The neutral V_H defect in YHBr2 (No. 160) (28-atom cell, from the pure elements) was studied in rVV10, where its E_form equals 1.14 eV.
The neutral C_i defect in IrRh (No. 166) (32-atom cell) was studied in mBEEF, where its density of states N(E) averaged over approximately EF ± 0.4 eV equals 1.081 states/eV per atom.
Within r²SCAN+D3(BJ), Nb2VS6 (Cm) is found to have a magnetic moment per atom of 0.32 μB per atom.
Within DFT-r2SCAN, the (001) surface of Fe2P (Pnma) (12.9 Å film) (remark: doubtful: it includes the strain energy of another functional's geometry) is found to have a surface energy of 1.66 J/m2.
Within WC, the (001) surface plane of Ti3Ge (No. 63) (9.1 Å film) is found to have a density of states N(E) averaged over approximately EF ± 0.2 eV of 1.448 states/eV per atom.
Within HISS, Hf4Ti4C5 (No. 160) (remark: doubtful: the average over energy may be far from the value at the Fermi level itself, and can even change the other way) is found to have a density of states N(E) averaged over approximately EF ± 0.4 eV of 0.309 states/eV per atom.
Within rVV10, a slab model of the (0001) surface of BaSn3 (about 8 Å thick, with Pb for the outermost Sn) is found to have a vacuum work function of 3.84 eV.
The As_Bi defect in Ca5Bi3 (No. 193) (1 in 12) was studied in DFT-PBEsol, where its ΔE_sub equals -0.38 eV.
Within optB86b-vdW, the (0001) surface plane of Sc4Co2Cu (No. 166) (21.1 Å film) is found to have a density of states N(E) averaged over approximately EF ± 0.2 eV of 0.791 states/eV per atom.
The (10-10) surface of Ag5Cu4 (P31m) (4.1 Å film) was studied in DFT-PBEsol, where its vacuum work function equals 4.44 eV.
Within PET-MAD-S 1.6 (machine-learned potential), Ta2Nb2CN (P3m1) is found to have a single-crystal elastic constant C44 of 53.84 GPa, a Poisson's ratio (Voigt–Reuss–Hill average) of 0.351, a longitudinal wave velocity of the polycrystalline aggregate of 5.341 km/s, an isotropic aggregate VS of 2.559 km/s and an elastic Debye temperature θD of 357.4 K.
Within DFT-r2SCAN, the (11-20) surface plane of Ba8Sr6Ir (No. 148) (11.4 Å film) is found to have a surface energy of 0.36 J/m2.
Within DFT-PBEsol, RbNa2ReO4 (No. 82) is found to have a volume per atom of 16.6 A^3/atom.
Within DFT (LDA), the (010) surface plane of Zn3Se2Te (No. 9) (18.4 Å film) (remark: doubtful: it includes the strain energy of another functional's geometry) is found to have a surface energy of 0.45 J/m2.
The (11-20) surface plane of Y3ScC2Se2 (No. 156) (9.1 Å film) was studied in r²SCAN+D3(BJ)-ATM, where its E_vac − E_CBM equals 3.39 eV.
Within LDA (VWN), Sc6Ru5Fe (C2/m) is found to have a density of states N(E) averaged over approximately EF ± 0.4 eV of 0.953 states/eV per atom, a DOS spin polarization near EF of -32.32 % and a largest on-site spin moment of 2.084 μB.
The (100) surface plane of Fe3PtNi2 (No. 65) (3.6 Å film) was studied in DFT (LDA), where its computed energy gap equals 0.00 eV.
The Zr_Ta defect (next to 6 Mo and 2 Ta) in Ta2Mo (No. 164) (1 in 24) was studied in DFT-PBEsol, where its density of states N(E) averaged over approximately EF ± 0.4 eV equals 0.985 states/eV per atom.
The (001) surface plane of YIrGa (No. 62) (7.7 Å film) was studied in DFT-r2SCAN, where its mean NN distance equals 2.606 angstrom, its vertical distance between the film's topmost and bottommost nuclei equals 6.587 angstrom and its minimum interatomic distance equals 2.508 angstrom.
The (100) surface plane of RhNiP (No. 129) (6.9 Å film) was studied in DFT-r2SCAN, where its vacuum work function equals 4.87 eV.
The (100) surface plane of Mg3Rh2Zn4 (No. 12) (8.3 Å film) was studied in PET-OMat-S (machine-learned potential), where its surface energy equals 1.30 J/m2.
Within DFT (LDA), the As_W defect in wolframite-type ZnWO4 (1 in 4) (remark: doubtful: it includes the strain energy of another functional's geometry) is found to have a ΔE_sub of 5.58 eV.
Within DFT-r2SCAN, La substituting for Sr in BaSr2O (Fd-3m) (1 in 16) (remark: doubtful: the cells may be in different spin or electronic states, so their differences needn't come from the stated change) is found to have a ΔE_sub of -1.25 eV.
Within PET-OMAD-S (machine-learned potential), the (101) surface of HfV2Ga4 (I4/mmm) (8.0 Å film) is found to have a surface energy of 1.53 J/m2.
Within rSCAN, LaSbO4 (No. 15) (remark: doubtful) is found to have a hole effective mass (harmonic mean over directions) of 2.030 m_0.
The (110) surface plane of Mn2FePdNi2 (No. 99) (3.9 Å film) was studied in DFT-r2SCAN (remark: doubtful), where its DOS spin polarization near EF equals -41.65 %.
The neutral V_Cd defect (site 2 of 4) in Cd4Hg3S6Se (No. 160) (42-atom cell) was studied in DFT-PBEsol (remark: doubtful: the moment doesn't fit the electron count, so bands are partly filled on this k-mesh), where its total spin moment per cell equals 0.666 μB and its largest on-site spin moment equals 0.088 μB.
Within DFT-HSE06, the (001) surface plane of V2Pd5 (No. 15) (3.5 Å film) is found to have a magnetic moment per atom of 0.81 μB per atom.
Ta2NbCo9 (No. 166) was studied in DFT-PBEsol, where its bulk modulus K equals 272 GPa.
The Pd_Si defect in Hf3Si2 (No. 127) (6.25% Pd) was studied in DFT-PBEsol, where its density of states N(E) averaged over approximately EF ± 0.4 eV equals 0.680 states/eV per atom.
A neutral Hf vacancy in HfTaW2Si2 (Fmm2) (36-atom cell) was studied in DFT-HSE06, where its density of states N(E) averaged over approximately EF ± 0.4 eV equals 0.508 states/eV per atom.
Within DSH, Y3ScO6 (No. 148) is found to have a computed largest energy gap near the Fermi level of 7.561 eV and a computed gap between the highest occupied and lowest unoccupied levels of 7.561 eV.